Calculated properties

According to G0W0@ωB97X-D3(BJ)//ωB97X-D3(BJ), gaseous SeOF (name: fluorooxoselenium) (remark: not checked against measurements) has an electron binding energy of occupied level 1, numbered downward from the highest with degenerate levels taken together of 10.0 eV, an electron binding energy of occupied level 2, numbered downward from the highest with degenerate levels taken together of 12.4 eV, an electron binding energy of occupied level 3, numbered downward from the highest with degenerate levels taken together of 12.8 eV, an electron binding energy of occupied level 4, numbered downward from the highest with degenerate levels taken together of 12.8 eV, an electron binding energy of occupied level 5, numbered downward from the highest with degenerate levels taken together of 13.9 eV and an electron binding energy of occupied level 6, numbered downward from the highest with degenerate levels taken together of 14.3 eV.
At the G0W0@ωB97X-D3(BJ)//ωB97X-D3(BJ) level, gaseous SiHBr2 (name: dibromosilyl radical) (remark: not checked against measurements) shows an electron binding energy of occupied level 1, numbered downward from the highest with degenerate levels taken together of 8.9 eV, an electron binding energy of occupied level 2, numbered downward from the highest with degenerate levels taken together of 11.1 eV, an electron binding energy of occupied level 3, numbered downward from the highest with degenerate levels taken together of 11.4 eV, an electron binding energy of occupied level 4, numbered downward from the highest with degenerate levels taken together of 11.9 eV, an electron binding energy of occupied level 5, numbered downward from the highest with degenerate levels taken together of 12.4 eV and an electron binding energy of occupied level 6, numbered downward from the highest with degenerate levels taken together of 13.3 eV.